First-principles data

Task: estimate the ωB97M-V/SMD//B3LYP-D4 result for the Al-O bond-breaking reaction in wet etching of Al silicate by aqueous NH3 (cluster model Al(OH)2(H2O)-OSi(OH)3) (3 additional explicit water molecules, 1 M etchant, pathway in which the metal first binds the incoming group) (remark: this method missed its lab check; the metal has fewer neighbors than in many solids, so may react far more easily than its film; the metal may hold too few waters; ωB97M-V's barriers on metals are below measured ones; forms with a further bridge, which can be much lower, were left out).
Answer: gas-phase electronic energy component of the Gibbs free energy of activation at 25 °C 67.0 kJ mol⁻¹, continuum solvation correction ΔΔG_solv to the free-energy barrier at 25 °C -7.7 kJ mol⁻¹, zero-point component ΔE_ZPE of the Gibbs activation energy at 25 °C -7.7 kJ mol⁻¹, thermal enthalpy correction to ΔG‡ (excluding ZPE) at 25 °C -5.4 kJ mol⁻¹ and −TΔS contribution to ΔG‡ at 25 °C 11.0 kJ mol⁻¹

Task: estimate the LAK + Boltzmann transport with a constant mean free path result for tetragonal SrPtGe3 (I4mm) (r²SCAN geometry) (remark: the same calculation in r2SCAN missed its lab check).
Answer: nH(295 K) from the magnitude of the mean Hall coefficient 3.34 ×10²² cm⁻³ and μ_Hall/ℓ (T = 295 K, MFP ℓ in nm) 1.07 cm2/V·s

Q: What does RPBE give for Mo self-diffusion along the coincidence interface of Mo(110) with Ti-terminated TiN(111) (coincidence-site match of 14:13 surface cells, θ = 0.8°, TiN strain 0.2%, -2.7%) (remark: the same calculation in r2SCAN missed its lab check; an idealized interface)?
A: The vacancy formation energy of Mo is 2.59 eV and the self-interstitial formation energy in Mo is 4.61 eV.

Q: What does HSE give for Ti on Mg's site in MgO (Fm-3m) (remark: this method missed its lab check)?
A: The highest thermodynamically stable charge state is 2 e and the lowest stable charge state q is 0.00 e.

Q: What does HSE06-D3(BJ)//r2SCAN+rVV10 give for the etch step (*O)2SiF2 + PF5(g) → (*O)SiF3 + *OPF4 (PF5 breaking the Si-O back bond) on hydroxylated α-quartz SiO2(0001) (9.7 geminal silanols/nm²) (simulation cell of 1.44 nm²)?
A: The calculated gap between the highest occupied and lowest unoccupied levels of the thin slab before reaction, including surface states is 7.41 eV, the highest occupied orbital energy of the initial slab on the absolute vacuum scale is -9.10 eV, the lowest unoccupied level of the slab relative to the vacuum level before reaction is -1.69 eV, the calculated electronic gap of the thin slab model at the TS geometry, counting surface states is 7.23 eV and the calculated energy gap Eg of the thin slab with its surface states after reaction, before product desorption is 7.31 eV.

Q: What does PBEsol ΔSCF on r2SCAN+rVV10 geometries give for an N atom (in N2; bonded to N) of reacted N2O (split into N2 (on Ru) and O (on Ru)) on clean Ru(0001) (at a coverage of 0.99/nm²) (remark: not checked against measurements; other products may be lower)?
A: The core-level N 1s binding-energy shift (relative to N bonded to N and O in gaseous N2O, after adding the adsorbate-free surface's work function) is -8.53 eV.

Task: estimate the LAK + Boltzmann transport with a constant mean free path result for Ti2GeC MAX phase (P63/mmc) (r2SCAN structure) (remark: the same calculation in r2SCAN missed its lab check; a component's sign depends on the scattering that is assumed).
Answer: low-field Hall coefficient R0 for H ∥ a at T = 295 K -1.54 ×10⁻¹⁰ m³/C, low-field ordinary Hall coeff. (295 K, B ∥ c, n-type negative) -1.97 ×10⁻¹⁰ m³/C and 295 K ordinary Hall coeff. (low field, avg. over directions, − for electrons, + for holes) -1.68 ×10⁻¹⁰ m³/C

Q: What does ωB97M-V//ωB97X-D3(BJ) give for the product complex of the gas-phase reaction SiCl3(CH2CH2CH3) + Si(O)(OSiH3)3 → SiCl3(CH2CHCH3) + Si(OH)(OSiH3)3 (doublet; second reactant: a molecular model of a non-bridging oxygen, which is an Si-O radical; surface modeled: silica) (remark: not checked against measurements)?
A: The H(298 K) − ΣH(free reactants, 298 K) is -131.9 kJ mol⁻¹.

Task: estimate the CCSD(T) with measured sublimation enthalpies result for the reaction MoO2I2(g) + 1/2 chd(g) → Mo(s) + 1/3 C6H6(g) + CO2(g) + 2 HI(g) (chd: 1,3-cyclohexadiene).
Answer: ΔHr at 298 K 0.21 eV

Task: estimate the scalar-relativistic ωB97M-V result for the Ge + Pt system (two neutral atoms in free space) (lowest state found, E(AB) − E(A) − E(B)) (remark: not checked against measurements).
Answer: interaction energy at a separation of 0.35 Å 8598.5 eV, interaction energy at a separation of 0.4 Å 5881.2 eV, interaction energy at a separation of 0.45 Å 4150.9 eV, interaction energy at a separation of 0.5 Å 2975.4 eV, interaction energy at a separation of 0.6 Å 1555.9 eV and interaction energy at a separation of 0.7 Å 863.6 eV

Task: estimate the ωB97M-V//ωB97X-D3(BJ) result for dissociative ionization of gaseous GeCl2(CO) to GeCl2⁺ + CO + 2e⁻ by electron impact (remark: not checked against measurements).
Answer: thermochemical onset at 0 K 10.25 eV

Task: estimate the ωB97M-V/C-PCM//B3LYP-D4 result for H2PO4⁻-induced Ge–O bond breaking in the oxidized-SiGe model compound Ge(OH)3-OSiH3 in water (3 additional explicit water molecules, 1 M etchant, associative mechanism) (remark: this method missed its lab check; the change with temperature is unreliable).
Answer: common logarithm of the transition-state theory (TST) rate per bond per second in 1 molar etchant at 80 °C 8.3 and common logarithm of the transition-state theory (TST) rate per bond per second in 1 molar etchant at 160 °C 7.2

Task: estimate the r2SCAN with HSE06 band edges + a polaron self-interaction correction result for Gd on Al's site in wurtzite AlN (P63mc).
Answer: ZPL energy for electron capture by the +1 charge state 5.04 eV, Franck–Condon relaxation energy on electron trapping by the +1 charge state 0.68 eV, average vibrational quantum for electron capture by a centre of charge +1 72 meV, lower-bound estimate of the Huang–Rhys parameter S for electron trapping in charge state +1 9.4, classical barrier for nonradiative electron capture in the +1 charge state 7.01 eV and luminescence band width at 300 K for capture of an electron by the defect with charge +1 0.55 eV

Task: estimate the HSE result for an O atom (bonded to 1 Al at 1.73 Å and 2 In at 2.16 to 2.23 Å; 0.2 Å into the amorphous Al2O3 from the interface) in a stack of amorphous Al2O3 on cubic bixbyite In2O3(001) (remark: one small model of the interface).
Answer: net charge on O from ground-state IAO population analysis -0.88 e

Task: estimate the DFT-LDA result for t-phase HfO2 (P42/nmc) with 6.25% Gd (cation-site basis) and 1.56% compensating O vacancies (O-site basis) (on a (111) polar-phase template at +1% epitaxial strain, in its own energetically favored orientation, one Hf30Gd2O63 quasirandom configuration) (remark: the same calculation in r2SCAN+rVV10 missed its lab check; the tetragonal cell is distorted, and is tetragonal only on average).
Answer: direction-averaged clamped-strain static permittivity 30.7, out-of-plane static dielectric constant (constant strain, fourfold axis ~55° from the surface normal) 26.4, ε_min^S (static, smallest principal value) 20.5, intermediate principal static dielectric constant at constant strain 31.1 and largest principal low-frequency dielectric constant, clamped (fixed strain) 40.4

Q: What does HSE06 on r2SCAN geometries give for B-doped 3C-SiC (F-43m) with 3.7% of the Si sites substituted (1.8×10²¹ cm⁻³) (periodically repeated neutral dopants, lattice constants fixed at the undoped r2SCAN values, no SOC) (remark: not checked against measurements)?
A: The penetration of the Fermi level into the valence band is 0.232 eV and the εc − εF is 2.364 eV.